{"compound": "the gas-phase ion-pair formation e⁻ + Co(CO)(NO)(NMe3) → Co(NO)(NMe3)⁻ (as loosely held pieces) + CO⁺ + e⁻", "method": "ωB97M-V//ωB97X-D3(BJ)", "remark": "not checked against measurements; spin-contaminated", "thermodynamic energy threshold E_thr at 0 K [eV]": 15.58}
{"compound": "clean aluminum (111) surface", "system": "ordered monolayer of the alcohol C12H26O (R-OH → RO* + ½ H2, R = dodecyl), 4.84 molecules per nm², 1 per cell", "method": "optB88-vdW on rev-vdW-DF2 geometries", "remark": "this kind of calculation missed its lab check; such changes were mostly too negative; noisy by about 0.05 eV; a thicker slab binds a little more weakly", "work function change upon coating [eV]": -2.21}
{"compound": "the gas-phase reaction MoH2Cp2 + Si(CH3)(OSiH3)3 → MoH2(CH3)Cp + Si(OSiH3)3(cyclo[CHCHCHCHCH])", "system": "second reactant: a molecular model of a methyl; surface modeled: a low-k organosilicate", "method": "r2SCAN-D4//ωB97X-D3(BJ)", "remark": "not checked against measurements", "H(TS) − ΣH(isolated starting reactants) at 298 K for step 2 of 2 on the singlet path [kJ mol⁻¹]": 283.8}
{"compound": "amorphous In-Zn oxide (In:Zn = 1:5)", "system": "O atom (of a hydroxyl; neighbours Zn at 2.07 Å (which has 4 O), Zn at 2.10 Å (4 O), In at 2.20 Å (5 O); H at 0.982 Å; 0.98 Å from the defect) at interstitial H (charge -1; as a hydroxyl; nearest metals Zn at 2.3 Å, Zn at 2.3 Å, Zn at 2.6 Å, In at 2.6 Å and In at 2.6 Å)", "method": "r2SCAN ΔSCF", "remark": "a learned potential made the glass; metals trap two of the electrons, and in HSE06 such forms are almost never as stable as charge +1; without the cell's charged background, about 0.2 eV higher per unit of positive charge", "O 1s BE shift vs. mean O BE of the defect-free film [eV]": 1.89}
{"compound": "WN", "space_group": "Pm-3m", "system": "Ar trapped at a vacancy of N", "method": "r²SCAN", "remark": "not checked against measurements; the lowest interstitial has a host atom off its site, which may take a high barrier to reach; in the undisturbed crystal it would dissolve less, bind to vacancies much more strongly and perhaps move faster; the small cell strains the interstitial, raising its energy", "log10 of the vacancy concentration per host atom required to trap 50% of the Ar at 100 °C": -47.7, "log10 of the vacancy concentration per host atom required to trap 50% of the Ar at 400 °C": -26.1, "log10 of the vacancy concentration per host atom required to trap 50% of the Ar at 800 °C": -16.2}
{"compound": "gas-phase dissociative electron attachment e⁻ + Sc(NMe2)2(OH) → Sc(NMe2)2⁻ + OH", "method": "B2GP-PLYP-D3(BJ)//ωB97X-D3(BJ)", "remark": "not checked against measurements", "thermodynamic energy threshold E_thr at 0 K [eV]": 5.02}
{"compound": "reaction cyclo[C(CH3)(Si)CHCHCHCH]* → (MeCp)* + Si* on Si-terminated HfSi(210) (axes b < c < a)", "method": "r2SCAN+rVV10//rev-vdW-DF2", "remark": "the same calculation in rev-vdW-DF2 missed its lab check; the barrier may be too low, as DFT didn't follow the whole path", "transition-state energy relative to the adsorbed reactant [eV]": 0.27}
{"compound": "reaction of Sc(OH)2(H2O)–NHSc(OH)2(H2O) (model compound for ScN) with HF and the H3O⁺ ion that cleaves the Sc–N linkage in water", "system": "3 further explicit waters, etchant at 1 mol/L, its parts already together, a path on which the metal first binds the new group", "method": "PBE0-D3(BJ)/SMD//B3LYP-D4", "remark": "this method missed its lab check; the metal has fewer neighbors than in many solids, so may react far more easily than its film; the metal may hold too few waters; ωB97M-V's barriers on metals are below measured ones; forms with a further bridge, which can be much lower, were left out", "Gibbs free energy of activation ΔG‡ at 25 °C for the greatest climb from the reactants or any previously reached minimum [kJ mol⁻¹]": 42.6, "lg(k/s⁻¹) per bond from Eyring theory at 25 °C and c(preassociated etchant) = 1 mol/L": 5.3}
{"compound": "MoP", "space_group": "P-6m2", "system": "free-standing 0.65 nm thick (11-20) film, 4 atomic layers, with 5.6 Cl atoms/nm² adsorbed in an ordered layer on the top face, 300 K, current along [1-100]", "method": "PBEsol on rescaled r2SCAN geometries", "remark": "not checked against measurements; functionals differ widely on its moments; the adsorbed atoms are so close that they probably repel and overlap", "G_ball/W [G₀/nm]": 3.57, "Sharvin conductance per unit area [×10¹⁵ S/m²]": 0.430, "Sharvin conductance per unit area relative to the bulk value": 0.694, "conductivity relative to bulk at the same constant relaxation time": 0.241, "ballistic conductance relative to the clean film along the same crystal direction": 1.11}
{"compound": "the aqueous oxidation of the Ge-Ge bond of GeH2(GeH3)-GeH3 (a cluster model of germanium) by peracetic acid", "system": "3 further explicit waters, etchant at 1 mol/L, one-step oxidation", "method": "ωB97M-V/SMD//B3LYP-D4", "remark": "this method missed its lab check; the change with temperature is unreliable; probably too high, as this functional overestimates saddles with a long O-O bond; ωB97M-V's barriers for Ge and SiGe are far above those from measured etch rates", "log10 of the pseudo-first-order Eyring rate constant per bond in s⁻¹ at 80 °C and 1 mol/L etchant": -10.1}
{"compound": "octafluorocyclobutane adsorbed on Ge(100)-(2×1), with one H on each dimer atom", "system": "coverage 0.78 per nm², intact", "method": "HSE06-D3//r2SCAN+rVV10", "remark": "not checked against measurements", "ΔE_ads (negative means binding) [eV]": -0.26}
{"compound": "InGaZnO4", "space_group": "P2/m", "system": "Sn_Ga–Zn_Ga center, Ga and Zn ordered in rows, charge +1, spin 1/2, about C1 symmetry, nucleus: Zn with 4 O at 1.95 to 2.11 Å, part of the defect, 2.11 Å from the atom with the most spin", "method": "r2SCAN on HSE06 geometries", "⁶⁷Zn quadrupolar coupling constant CQ [MHz]": 18.3, "Voronoi atomic spin population ρ [electrons]": 0.002}